Simulation summary

[r2SCAN+rVV10] KSn(C₂O₄)F (#14), (100)-oriented surface, top layer Sn, then O: cleavage energy Ecl = 21.2 meV Å⁻², isotropic surface stress f (tensile positive) = -0.1 N/m
[r2SCAN+rVV10] RhBi₃ (#62), (001)-oriented surface, top layer Bi, then Bi and Bi: cleavage energy Ecl = 49.1 meV Å⁻², isotropic surface stress f (tensile positive) = 0.5 N/m
[r2SCAN+rVV10] As₂Se₃ (#164), (0001)-oriented surface, top layer Se, then As: cleavage energy Ecl = 20.6 meV Å⁻², isotropic surface stress f (tensile positive) = 0.1 N/m
[r2SCAN+rVV10] BaCu (#194), (0001)-oriented surface, top layer Ba, then 2 Cu: cleavage energy Ecl = 39.9 meV Å⁻², isotropic surface stress f (tensile positive) = 0.1 N/m
[r2SCAN+rVV10] C₁₀H₈CoN₂S₂ (#15), (001)-oriented surface, top layer H (out of CHS), then H, C, CS (out of CHS) and C: cleavage energy Ecl = 15.7 meV Å⁻², isotropic surface stress f (tensile positive) = -0.1 N/m
[r2SCAN+rVV10] HfS2 (R-3m), (0001) surface, ending in S over Hf, S and S: cleavage energy Ecl = 17.7 meV Å⁻², isotropic surface stress f (tensile positive) = 0.0 N/m
[r2SCAN+rVV10] LaOI (#129), (001)-oriented surface, top layer I, then La: cleavage energy Ecl = 16.9 meV Å⁻², isotropic surface stress f (tensile positive) = 0.1 N/m
[r2SCAN+rVV10] PdTe₂ (#164), (0001)-oriented surface, top layer Te, then Pd: cleavage energy Ecl = 45.4 meV Å⁻², isotropic surface stress f (tensile positive) = 0.7 N/m
[r2SCAN+rVV10] InGeTe3 (R-3), (0001) surface, ending in 3 Te over Ge: cleavage energy Ecl = 18.1 meV Å⁻², isotropic surface stress f (tensile positive) = 0.0 N/m
[r2SCAN+rVV10] stibioclaudetite (SbAsO₃) (#14), (010)-oriented surface, top layer AsO, then SbO: cleavage energy Ecl = 25.0 meV Å⁻², isotropic surface stress f (tensile positive) = 0.0 N/m
[r2SCAN+rVV10] Ni₂RhTe₆ (#162), (0001)-oriented surface, top layer 3 Te, then Ni₂Rh: cleavage energy Ecl = 38.5 meV Å⁻², isotropic surface stress f (tensile positive) = 0.8 N/m
[r2SCAN+rVV10] alpha-Bi₂Te₃, (0001)-oriented surface, top layer Te, then Bi: cleavage energy Ecl = 19.2 meV Å⁻², isotropic surface stress f (tensile positive) = 0.2 N/m